Computed values

Crystal & Symmetry & Case & Theory & Result \\
\hline
Pt3ZnGa2 & P4/mmm & - & DFT-r2SCAN & density of states within about 0.2 eV of the Fermi level 0.283 states/eV per atom \\
CaIrCoSi2 & I-4m2 & - & optB88-vdW & density of states within about 0.2 eV of the Fermi level 0.355 states/eV per atom \\
ScTa$_2$ & #227 & - & DFT-HSE06 & density of states within about 0.2 eV of the Fermi level 1.690 states/eV per atom \\
TiVAl$_2$ & #123 & - & GAM & density of states within about 0.2 eV of the Fermi level 0.757 states/eV per atom; mean Fermi velocity 3.176 10⁵ m/s; Drude plasma energy (mean over directions) 4.373 eV; Drude plasma energy (in the basal plane) 4.075 eV; Drude plasma energy (along c) 4.915 eV; resistivity times mean free path, ρλ (mean over directions) 10.75 10⁻¹⁶ Ω m² \\
HfCuSn & #186 & +2% axial strain in the [1-100] direction & DFT-HSE06 & density of states within about 0.2 eV of the Fermi level 0.223 states/eV per atom; energy relative to the unstrained cell 3.577 meV/atom; uniaxial stress, positive in tension 3.069 GPa \\
ZrGaAl$_2$ & #139 & - & DFT-HSE06 & density of states within about 0.2 eV of the Fermi level 0.257 states/eV per atom; mean Fermi velocity 8.062 10⁵ m/s \\
MoO$_2$I$_2$ & #15 & at 6 GPa & DFT-HSE06 & density of states within about 0.2 eV of the Fermi level 0.067 states/eV per atom \\
Mg$_2$Co$_3$Ga & #166 & -2% (0001) biaxial strain & DFT-HSE06 & density of states within about 0.2 eV of the Fermi level 0.200 states/eV per atom; spin polarisation near the Fermi level 28.01 %; largest spin moment on one atom 2.013 μB \\
Co$_5$Al$_4$Ge & #123 & -0.5% axial strain in the [001] direction & DFT (LDA) & density of states within about 0.2 eV of the Fermi level 0.702 states/eV per atom; spin polarisation near the Fermi level 7.22 %; largest spin moment on one atom 0.319 μB \\
B11 TiAg & - & +2.4% axial strain along [110] at fixed cross-section & BEEF-vdW & density of states within about 0.2 eV of the Fermi level 0.525 states/eV per atom; mean Fermi velocity 3.657 10⁵ m/s; energy relative to the unstrained cell 3.118 meV/atom; uniaxial stress, positive in tension 2.872 GPa \\
Zr$_6$PtIn & #200 & - & vdW-DF-cx & density of states within about 0.2 eV of the Fermi level 1.143 states/eV per atom \\
CuRh$_2$Pt & #119 & - & r2SCAN+SOC & density of states within about 0.2 eV of the Fermi level 0.840 states/eV per atom; mean Fermi velocity 3.068 10⁵ m/s \\